DFT results

Formula; Space group; Theory; Result
La2FePt3Ge4; P-4m2; r2SCAN; max. atomic-sphere spin moment ms 2.88 μ_B
YbPt; Pnma; r2SCAN; "max. atomic-sphere spin moment ms 0.41 μ_B; energy of the lowest competing magnetic order relative to the lowest altermagnetic order -0.3 meV per magnetic atom"
Ti2CoIr2CuIn2; P-4m2; r2SCAN; max. atomic-sphere spin moment ms 1.66 μ_B
Ti2AuAl; P4/mmm; r2SCAN; max. atomic-sphere spin moment ms 0.75 μ_B